Relaxed structures from a DFT study of interstitial O near the interface of amorphous ZrO2 on amorphous Al2O3

They can include metastable forms and reference structures, such as a clean host or a free molecule. Learned potentials proposed many of the starting structures, and made any amorphous part.

A periodic cell (Al52O159Zr40, charge +2), relaxed in r2SCAN:
251
Lattice="11 0 0 0 11 0 0 0 23.5601" pbc="T T T"
O 0.702 4.486 0.14
Al 3.279 7.106 0.081
Zr 0.021 6.534 0.16
Zr 4.62 2.265 0.431
Zr 1.122 9.433 0.379
O 9.623 3.094 0.521
O 2.331 0.119 0.598
O 3.725 5.382 0.552
O 7.072 7.214 0.559
Zr 8.138 1.8 0.83
Zr 4.468 9.967 1.026
O 10.092 8.267 1.064
Zr 8.04 8.879 1.059
O 1.657 7.527 1.28
O 4.368 7.753 1.419
O 8.567 10.928 1.465
O 7.453 4.947 1.579
O 0.846 1.898 1.668
O 6.299 9.781 1.756
Zr 5.365 5.784 1.861
O 4.351 1.08 2.009
O 5.019 3.67 2.01
Zr 0 3.761 2.141
O 10.219 5.831 2.128
O 0.793 9.776 2.41
O 6.994 1.636 2.642
O 3.377 9.859 2.748
Zr 2.095 0.564 2.767
O 1.635 4.263 3.051
Zr 10.682 8.008 3.051
O 8.492 8.918 3.137
Zr 3.002 7.917 3.259
Zr 8.304 5.314 3.364
O 3.961 6.133 3.384
O 6.664 6.66 3.39
Zr 7.409 10.758 3.378
Zr 5.188 2.387 3.586
O 9.485 3.542 3.56
O 1.304 7.005 3.871
O 3.318 1.561 4.138
O 6.955 3.917 4.234
O 9.019 0.648 4.311
O 9.396 6.93 4.405
O 0.994 0.732 4.494
O 6.09 9.582 4.498
Zr 2.625 5.008 4.564
O 4.386 3.904 4.686
Zr 7.451 7.924 4.891
O 10.966 8.93 4.947
Zr 8.352 2.479 5.034
O 6.454 1.477 5.219
O 3.452 8.335 5.238
Zr 10.445 10.778 5.518
O 1.813 3.408 5.663
O 7.491 5.979 5.764
O 8.582 9.486 5.767
Zr 2.385 1.445 5.96
Zr 5.801 4.73 5.959
O 1.503 5.923 6.124
Zr 10.795 7.131 6.091
Zr 4.795 9.476 6.167
O 10.068 2.003 6.296
O 10.109 5.137 6.303
O 4.182 0.451 6.373
O 4.102 5.865 6.437
O 7.624 3.429 6.738
O 6.486 8.326 6.702
O 1.428 10.834 6.784
O 4.823 3.248 7.194
Zr 0.679 4.107 7.185
Zr 5.84 1.458 7.401
O 1.03 8.111 7.429
Zr 2.839 6.95 7.528
Zr 8.419 5.198 7.56
Zr 7.867 9.649 7.628
O 10.042 10.451 7.584
O 7.869 0.77 7.656
O 9.34 7.265 7.728
O 1.54 2.312 7.957
O 6.345 5.345 7.995
O 3.704 8.792 7.979
O 5.87 10.39 7.972
Zr 9.642 1.573 8.255
Zr 0.905 9.913 8.403
O 9.964 3.736 8.46
O 1.462 5.502 8.502
O 4.1 1.072 9.047
Zr 5.026 4.244 8.998
O 6.23 2.525 9.21
O 3.873 6.229 9.425
Zr 4.377 10.047 9.543
O 0.067 0.67 9.566
O 8.506 5.559 9.624
O 8.604 9.301 9.555
Zr 2.252 1.776 9.826
O 3.158 3.722 9.764
Zr 9.425 7.323 9.921
O 2.267 10.472 9.874
O 8.991 2.105 10.139
O 1.643 7.682 10.095
O 0.353 8.394 10.101
O 5.936 8.489 10.121
Zr 2.005 5.339 10.421
O 0.828 3.674 10.632
Zr 9.572 4.005 10.637
O 5.819 10.921 10.838
Zr 5.581 1.9 11.034
O 5.515 4.157 11.051
O 10.662 6.002 11.075
Zr 4.736 7.173 11.056
Zr 7.383 9.641 11.211
O 3.71 8.902 11.306
Zr 10.21 0.878 11.486
O 3.684 1.715 11.513
O 8.512 7.825 11.621
O 1.286 1.454 11.819
Zr 1.646 9.015 11.809
O 8.243 0.362 11.951
O 3.135 6.153 12.047
O 8.242 4.41 12.15
O 6.272 6.519 12.237
O 10.187 2.765 12.29
Al 6.533 4.746 12.31
O 10.968 10.095 12.29
Al 0.895 3.207 12.387
O 6.443 2.17 12.882
Al 10.762 6.274 12.869
Al 2.741 1.305 12.968
O 1.074 7.498 13.056
O 0.732 4.829 13.187
Al 7.616 7.338 13.159
O 7.035 9.096 13.159
O 2.156 10.475 13.355
Al 8.106 1.382 13.502
O 2.238 2.966 13.559
O 9.123 6.285 13.681
O 9.829 0.766 13.843
Al 2.755 6.601 13.786
O 4.205 0.723 13.905
O 6.622 4.624 14.073
O 3.541 8.213 14.066
Al 0.302 10.699 14.087
Al 8.408 4.558 14.19
Al 5.621 1.619 14.392
Al 3.607 10.032 14.406
O 8.639 2.826 14.467
O 4.389 5.899 14.604
O 7.011 0.514 14.674
Al 6.882 9.746 14.811
Al 1.533 4.091 14.866
O 6.804 7.317 14.9
O 0.89 1.196 15.043
Al 10.226 2.134 15.093
Al 4.934 7.572 15.123
O 1.961 5.837 15.24
Al 5.401 4.655 15.334
O 5.193 9.507 15.317
O 10.816 9.643 15.39
O 10.819 3.851 15.456
O 5.23 2.863 15.601
O 8.22 9.213 15.829
O 2.961 10.642 15.936
O 8.425 5.216 15.972
Al 8.209 7.345 16.103
Al 2.204 1.273 16.233
O 2.365 3.157 16.174
O 9.981 7.093 16.368
O 9.657 1.239 16.51
Al 10.209 5.188 16.613
Al 9.298 10.443 16.591
Al 0.051 8.47 16.687
O 4.349 7.553 16.802
Al 2.18 6.235 16.991
O 5.101 0.654 17.056
O 5.844 4.99 17.062
Al 4.238 10.006 17.093
O 1.609 7.906 17.345
Al 5.509 2.388 17.392
O 7.242 2.884 17.5
Al 7.624 4.7 17.524
O 0.679 5.475 17.536
O 7.386 7.156 17.678
O 8.02 0.017 17.816
Al 8.52 1.701 17.76
O 10.35 9.702 17.821
O 2.539 1.5 17.924
Al 2.543 3.361 17.954
O 3.176 5.217 18.033
Al 5.661 7.647 17.985
O 9.551 4.367 18.111
O 5.587 9.372 18.109
O 2.985 10.005 18.405
O 5.591 0.847 18.482
O 4.371 3.211 18.549
Al 4.874 5.018 18.628
Al 2.108 8.612 18.905
Al 6.824 10.349 18.922
O 1.168 3.513 19.124
Al 0.146 5.008 19.224
O 9.104 2.075 19.348
O 7.59 5.131 19.274
O 5.302 6.621 19.346
Al 2.727 0.469 19.444
Al 10.699 10.37 19.431
Al 7.984 6.988 19.48
O 0.884 0.609 19.719
O 9.705 6.881 19.674
O 7.581 8.877 19.688
Al 8.787 3.857 19.795
O 0.667 8.969 19.857
O 1.108 6.227 20.154
O 3.033 7.894 20.186
Al 1.011 2.271 20.384
O 5.313 4.449 20.435
O 6.772 0.363 20.48
O 2.763 1.976 20.459
Al 3.963 3.213 20.583
Al 10.988 7.537 20.613
O 9.474 10.791 20.592
O 10.25 4.247 20.733
Al 8.295 1.289 20.774
O 3.751 10.603 20.776
Al 2.67 6.289 21.012
O 7.846 3.058 21.106
Al 5.701 6.091 21.177
O 7.243 6.984 21.204
O 2.947 4.505 21.345
Al 7.21 8.738 21.404
Al 3.944 8.853 21.404
Al 5.26 0.275 21.492
O 5.048 2.235 21.614
O 5.62 9.341 21.803
Al 6.364 3.459 21.859
O 4.298 6.931 21.952
O 0.43 2.386 22.084
O 0.052 8.058 22.319
Al 9.538 10.606 22.335
O 8.532 1.026 22.541
Al 10.328 3.832 22.535
O 6.345 5.069 22.601
O 8.383 9.294 22.612
O 1.925 6.33 22.663
O 9.394 5.49 22.94
Al 2.463 4.523 23.116
O 3.079 8.903 23.056
O 0.071 10.94 23.092
O 5.085 0.37 23.26
O 2.73 2.75 23.443
Al 1.254 1.499 23.487
O 6.58 2.694 23.521
Al 7.726 5.695 23.504

A periodic cell (Al52O159Zr40), relaxed in r2SCAN:
251
Lattice="11 0 0 0 11 0 0 0 23.5601" pbc="T T T"
O 0.682 4.548 0.127
Al 3.278 7.197 0.067
Zr 0.002 6.585 0.166
Zr 4.617 2.263 0.408
Zr 1.111 9.495 0.385
O 9.562 3.14 0.533
O 3.742 5.494 0.547
O 7.047 7.243 0.527
O 2.343 0.128 0.633
Zr 8.119 1.793 0.817
Zr 4.461 10.013 1.039
O 10.081 8.307 1.057
Zr 8.009 8.919 1.076
O 1.665 7.574 1.247
O 4.359 7.842 1.409
O 8.594 10.938 1.409
O 0.87 1.944 1.575
O 7.433 4.983 1.589
O 6.302 9.842 1.772
Zr 5.353 5.824 1.873
O 4.359 1.1 1.987
O 5.014 3.7 1.978
Zr 0.015 3.767 2.125
O 10.197 5.873 2.108
O 0.778 9.804 2.413
O 6.969 1.635 2.584
Zr 2.077 0.628 2.751
O 3.355 9.912 2.754
O 1.618 4.323 3.052
Zr 10.637 8.06 3.062
O 8.487 8.948 3.125
Zr 2.961 7.972 3.248
Zr 8.309 5.342 3.378
O 3.932 6.183 3.36
O 6.659 6.706 3.379
Zr 7.402 10.793 3.455
Zr 5.187 2.42 3.57
O 9.504 3.592 3.559
O 1.251 7.056 3.895
O 3.299 1.628 4.107
O 9.068 0.725 4.207
O 6.954 3.931 4.215
O 9.392 6.963 4.403
O 0.973 0.773 4.464
O 6.053 9.57 4.472
Zr 2.647 5.027 4.58
O 4.407 3.953 4.673
Zr 7.459 7.948 4.883
Zr 8.361 2.508 5.014
O 10.917 8.968 4.971
O 6.488 1.44 5.129
O 3.418 8.391 5.173
Zr 10.417 10.837 5.526
O 1.819 3.423 5.639
O 7.52 5.989 5.724
O 8.485 9.654 5.664
Zr 2.346 1.431 5.962
Zr 5.823 4.77 5.979
Zr 10.889 7.156 6.075
Zr 4.768 9.458 6.149
O 1.591 5.939 6.161
O 4.159 0.431 6.281
O 10.045 1.977 6.28
O 10.183 5.175 6.291
O 4.163 5.929 6.457
O 7.709 3.458 6.713
O 6.498 8.321 6.673
O 1.314 10.874 6.775
O 4.859 3.267 7.178
Zr 0.737 4.137 7.205
Zr 5.766 1.432 7.414
Zr 8.487 5.247 7.546
O 1.097 8.102 7.458
O 7.795 0.817 7.632
Zr 7.816 9.704 7.585
O 9.94 10.471 7.589
Zr 2.878 6.918 7.673
O 9.382 7.322 7.664
O 1.576 2.34 7.91
O 5.826 10.378 7.932
O 6.424 5.304 7.983
O 3.755 8.761 7.979
Zr 9.562 1.627 8.252
O 10.01 3.747 8.439
O 1.533 5.47 8.545
Zr 0.765 9.884 8.453
O 3.987 1.02 8.883
Zr 5.093 4.227 9.025
O 6.178 2.428 9.216
O 4.092 6.075 9.428
O 0.024 0.763 9.527
O 8.405 9.295 9.503
Zr 4.321 10.067 9.543
O 8.596 5.592 9.585
Zr 2.252 1.788 9.778
O 3.21 3.66 9.775
O 2.204 10.438 9.839
Zr 9.484 7.455 9.914
O 8.932 2.175 10.131
O 0.07 8.73 10.054
O 5.797 8.508 10.167
O 2.295 7.423 10.311
Zr 2.119 5.345 10.491
Zr 9.603 4.058 10.626
O 0.821 3.716 10.65
O 5.849 10.969 10.689
Zr 5.638 1.907 11.114
O 5.599 4.061 11.072
O 10.664 6.073 11.101
Zr 4.487 7.284 11.085
Zr 7.295 9.621 11.196
Zr 10.198 0.848 11.464
O 3.717 1.623 11.454
O 3.692 9.136 11.473
O 8.468 7.852 11.606
Zr 1.575 8.962 11.578
O 1.3 1.437 11.768
O 8.233 0.34 11.951
O 8.246 4.464 12.164
O 3.26 5.912 12.206
O 6.179 6.569 12.222
O 10.178 2.724 12.28
Al 6.52 4.836 12.295
O 10.954 10.108 12.312
Al 0.888 3.169 12.374
Al 2.756 1.218 12.913
Al 10.784 6.282 12.878
O 6.486 2.112 12.952
O 1.146 7.457 13.037
Al 7.567 7.35 13.122
O 0.689 4.78 13.218
O 6.975 9.1 13.176
O 2.121 10.473 13.42
Al 8.124 1.336 13.529
O 2.224 2.887 13.562
O 9.115 6.317 13.704
O 4.277 0.626 13.798
Al 2.749 6.585 13.802
O 9.826 0.74 13.881
Al 8.404 4.545 14.141
O 6.613 4.607 14.061
O 3.565 8.179 14.146
Al 0.328 10.672 14.073
Al 5.635 1.52 14.412
Al 3.6 10.014 14.426
O 8.648 2.817 14.478
O 7.039 0.456 14.735
O 4.387 5.842 14.676
Al 1.528 4.067 14.842
Al 6.858 9.684 14.846
O 6.777 7.308 14.908
O 0.857 1.182 15.119
Al 10.225 2.108 15.107
O 1.956 5.806 15.247
Al 4.915 7.515 15.184
Al 5.394 4.585 15.32
O 5.187 9.486 15.45
O 10.813 9.623 15.397
O 10.835 3.814 15.494
O 5.226 2.782 15.602
O 8.224 9.162 15.842
O 3.102 10.833 15.944
O 8.415 5.183 15.977
Al 8.197 7.286 16.082
O 2.387 3.172 16.19
Al 2.188 1.327 16.26
O 9.974 7.042 16.388
O 9.646 1.211 16.526
Al 9.311 10.409 16.55
Al 10.239 5.159 16.612
Al 0.037 8.426 16.671
O 4.305 7.33 16.848
Al 2.27 6.223 16.977
O 5.825 4.817 17.095
Al 4.34 10.297 17.181
O 1.596 7.866 17.318
Al 5.499 2.399 17.389
O 5.29 0.723 17.53
Al 7.628 4.641 17.514
O 0.732 5.431 17.537
O 7.251 2.824 17.617
O 7.335 7.133 17.66
Al 8.544 1.65 17.794
O 10.319 9.646 17.812
O 8.026 10.979 17.831
O 2.49 1.546 17.991
Al 2.511 3.398 17.967
Al 5.598 7.612 17.992
O 9.576 4.335 18.109
O 3.19 5.159 18.076
O 5.521 9.33 18.186
O 2.883 10.027 18.307
O 4.336 3.129 18.68
Al 4.887 4.971 18.67
Al 2.1 8.603 18.848
Al 6.854 10.248 18.888
O 1.198 3.505 19.201
Al 0.148 5.028 19.222
O 7.599 5.115 19.246
Al 2.619 0.414 19.414
O 9.216 2.043 19.366
O 5.306 6.581 19.36
Al 7.991 6.958 19.443
Al 10.643 10.321 19.416
O 9.725 6.838 19.625
O 0.788 0.614 19.666
O 7.637 8.84 19.678
Al 8.787 3.841 19.771
O 0.67 8.96 19.836
O 1.12 6.231 20.149
O 3.047 7.905 20.126
O 6.705 0.426 20.277
Al 0.71 2.267 20.369
O 5.31 4.443 20.463
O 3.884 10.591 20.52
Al 3.924 3.232 20.608
Al 10.982 7.526 20.594
O 9.428 10.752 20.586
Al 8.259 1.261 20.729
O 2.569 1.906 20.694
O 10.236 4.239 20.716
O 7.786 3.022 21.007
Al 2.683 6.32 21
Al 5.707 6.091 21.185
O 7.261 6.956 21.17
Al 3.973 8.877 21.328
Al 5.267 0.278 21.425
O 2.942 4.528 21.351
Al 7.235 8.696 21.396
O 5.009 2.221 21.564
O 5.655 9.359 21.706
Al 6.346 3.459 21.828
O 2.496 1.025 21.905
O 4.309 6.965 21.914
O 0.302 2.436 22.096
O 10.992 8.043 22.283
Al 9.498 10.606 22.345
O 8.457 1.013 22.49
Al 10.29 3.884 22.568
O 6.361 5.067 22.586
O 1.937 6.387 22.645
O 8.361 9.283 22.609
O 9.371 5.518 22.922
O 3.094 8.961 22.978
Al 2.469 4.625 23.15
O 0.04 10.92 23.061
O 5.102 0.353 23.205
Al 1.387 1.544 23.327
O 6.564 2.695 23.471
Al 7.714 5.709 23.523
O 2.769 2.926 23.558

A periodic cell (Al52O159Zr40, charge +1, net moment 1 μB), relaxed in r2SCAN:
251
Lattice="11 0 0 0 11 0 0 0 23.5601" pbc="T T T"
Al 3.276 7.122 0.117
O 0.709 4.487 0.155
Zr 0.017 6.54 0.194
Zr 4.628 2.237 0.447
Zr 1.119 9.448 0.405
O 9.619 3.081 0.527
O 7.097 7.243 0.515
O 2.319 0.131 0.595
O 3.727 5.391 0.565
Zr 8.143 1.771 0.851
O 10.101 8.278 1.067
Zr 8.041 8.911 1.085
Zr 4.486 9.969 1.066
O 1.676 7.534 1.292
O 4.384 7.758 1.436
O 8.624 10.92 1.413
O 7.438 4.966 1.606
O 0.854 1.923 1.669
O 6.32 9.82 1.778
Zr 5.35 5.773 1.901
O 4.349 1.051 2.008
O 5.006 3.648 2.012
O 10.218 5.847 2.125
Zr 0.008 3.781 2.175
O 0.769 9.794 2.413
O 6.967 1.592 2.6
O 3.34 9.852 2.736
Zr 2.092 0.583 2.78
O 1.627 4.309 3.074
Zr 10.639 8.044 3.076
O 8.497 8.925 3.131
Zr 2.972 7.914 3.279
Zr 8.291 5.325 3.413
O 3.939 6.127 3.391
O 6.647 6.688 3.382
Zr 7.422 10.763 3.5
Zr 5.196 2.364 3.604
O 9.494 3.586 3.581
O 1.243 7.049 3.935
O 3.31 1.579 4.13
O 9.095 0.735 4.183
O 6.941 3.903 4.224
O 9.386 6.943 4.406
O 0.99 0.746 4.477
O 6.032 9.533 4.465
Zr 2.662 4.977 4.621
O 4.406 3.891 4.706
Zr 7.452 7.929 4.884
Zr 8.36 2.488 5.027
O 10.892 8.957 4.979
O 6.507 1.397 5.137
O 3.421 8.362 5.195
Zr 10.416 10.837 5.518
O 8.439 9.702 5.622
O 1.808 3.389 5.657
O 7.515 5.962 5.708
Zr 2.356 1.407 5.99
Zr 5.82 4.738 5.993
Zr 10.903 7.14 6.071
O 1.598 5.909 6.176
Zr 4.774 9.44 6.166
O 4.17 0.411 6.299
O 10.04 1.961 6.281
O 10.189 5.167 6.297
O 4.157 5.896 6.455
O 7.702 3.444 6.721
O 6.51 8.303 6.676
O 1.319 10.857 6.781
O 4.853 3.245 7.202
Zr 0.738 4.127 7.226
Zr 5.762 1.415 7.456
Zr 8.485 5.238 7.538
O 1.1 8.084 7.46
O 9.364 7.332 7.641
Zr 7.822 9.7 7.573
O 9.935 10.454 7.567
O 7.792 0.81 7.653
Zr 2.884 6.902 7.675
O 1.569 2.324 7.93
O 5.832 10.355 7.946
O 6.417 5.29 7.983
O 3.76 8.742 7.992
Zr 9.561 1.619 8.255
O 10.004 3.743 8.432
Zr 0.753 9.873 8.449
O 1.545 5.462 8.561
O 3.981 1.008 8.889
Zr 5.09 4.218 9.04
O 6.169 2.419 9.244
O 4.087 6.065 9.446
O -0.001 0.739 9.529
O 8.418 9.316 9.494
O 8.589 5.591 9.568
Zr 4.316 10.059 9.556
Zr 2.25 1.777 9.791
O 3.21 3.641 9.81
O 2.191 10.428 9.843
Zr 9.482 7.454 9.888
O 0.073 8.717 10.043
O 8.93 2.185 10.124
O 5.794 8.506 10.183
O 2.301 7.418 10.35
Zr 2.122 5.342 10.509
O 0.8 3.731 10.638
Zr 9.599 4.07 10.611
O 5.836 10.967 10.699
O 5.597 4.06 11.085
O 10.654 6.083 11.083
Zr 4.471 7.292 11.103
Zr 5.63 1.903 11.151
Zr 7.303 9.632 11.172
Zr 10.163 0.869 11.461
O 3.715 1.573 11.484
O 3.694 9.149 11.485
O 8.456 7.835 11.564
Zr 1.56 8.986 11.564
O 1.27 1.461 11.761
O 8.187 0.393 11.946
O 8.243 4.484 12.155
O 3.263 5.902 12.248
O 6.166 6.595 12.235
O 10.155 2.743 12.281
Al 6.524 4.867 12.274
O 10.903 10.109 12.293
Al 0.858 3.198 12.36
Al 2.703 1.256 12.925
Al 10.765 6.302 12.857
O 6.413 2.104 13.012
O 1.117 7.476 13.038
Al 7.587 7.362 13.1
O 0.654 4.801 13.21
O 7.069 9.118 13.16
O 2.095 10.46 13.327
Al 8.086 1.365 13.536
O 2.208 2.938 13.524
O 9.11 6.344 13.694
Al 2.68 6.611 13.797
O 9.796 0.748 13.879
O 4.125 0.729 13.968
O 6.622 4.667 14.039
Al 0.296 10.666 14.036
Al 8.411 4.567 14.117
O 3.526 8.166 14.112
Al 3.541 9.991 14.339
Al 5.587 1.518 14.504
O 8.64 2.841 14.474
O 7.037 0.48 14.764
Al 1.523 4.05 14.836
O 4.373 5.926 14.828
Al 6.906 9.706 14.81
O 6.798 7.335 14.906
O 0.89 1.171 15.034
Al 10.229 2.117 15.078
Al 4.943 7.597 15.131
O 1.912 5.802 15.24
O 5.196 9.501 15.234
Al 5.432 4.669 15.299
O 10.793 9.65 15.395
O 10.832 3.815 15.496
O 5.266 2.89 15.6
O 8.218 9.187 15.879
O 2.906 10.506 15.934
O 8.423 5.232 15.963
Al 8.237 7.306 16.055
Al 2.226 1.206 16.192
O 2.385 3.126 16.161
O 10.007 7.076 16.368
O 9.692 1.235 16.522
Al 9.332 10.441 16.546
Al 10.223 5.169 16.593
O 5.006 0.485 16.702
Al 0.056 8.468 16.677
O 4.426 7.788 16.87
Al 2.118 6.189 16.973
Al 4.196 9.748 17.049
O 5.836 4.821 17.139
O 1.615 7.879 17.337
Al 5.617 2.865 17.357
O 7.369 2.949 17.575
Al 7.706 4.779 17.57
O 0.662 5.453 17.56
O 7.409 7.082 17.674
O 8.032 0.046 17.829
O 5.466 1.079 17.794
Al 8.593 1.713 17.779
O 10.341 9.69 17.822
O 2.582 1.452 17.892
Al 2.536 3.313 17.942
O 3.186 5.254 18.006
O 9.549 4.401 18.128
Al 5.756 7.743 18.056
O 5.652 9.483 18.182
O 2.995 9.949 18.41
O 4.349 3.241 18.614
Al 4.825 5.088 18.705
Al 2.102 8.567 18.917
Al 7.003 10.251 18.975
O 1.165 3.499 19.115
Al 0.139 5.015 19.246
O 7.604 5.129 19.329
Al 2.712 0.438 19.426
O 9.184 2.067 19.371
O 5.336 6.675 19.358
Al 10.695 10.351 19.431
Al 8.03 6.923 19.529
O 0.879 0.594 19.705
O 9.75 6.822 19.688
O 7.667 8.792 19.718
Al 8.8 3.839 19.809
O 0.66 8.947 19.854
O 1.135 6.219 20.162
O 3.036 7.884 20.211
O 6.728 0.415 20.327
O 2.757 1.963 20.436
Al 1.003 2.259 20.383
O 5.279 4.496 20.454
Al 3.945 3.215 20.595
Al 0.008 7.518 20.64
O 9.446 10.765 20.577
Al 8.285 1.286 20.75
O 10.254 4.235 20.752
O 3.756 10.606 20.751
O 7.802 3.034 21.052
Al 2.676 6.289 21.053
Al 5.713 6.086 21.235
O 7.27 6.942 21.232
O 2.934 4.5 21.364
Al 3.954 8.858 21.413
Al 5.266 0.275 21.46
Al 7.242 8.677 21.451
O 5.057 2.23 21.584
O 5.657 9.347 21.71
Al 6.368 3.441 21.885
O 4.314 6.936 21.972
O 0.441 2.385 22.087
O 0.052 8.047 22.328
Al 9.526 10.617 22.342
O 8.493 1.022 22.506
Al 10.342 3.832 22.566
O 6.363 5.048 22.62
O 8.398 9.29 22.613
O 1.931 6.336 22.686
O 9.399 5.483 22.953
Al 2.469 4.524 23.145
O 3.101 8.911 23.061
O 0.072 10.94 23.07
O 5.077 0.341 23.23
O 2.748 2.751 23.444
Al 1.258 1.506 23.497
O 6.577 2.667 23.517
Al 7.736 5.694 23.541
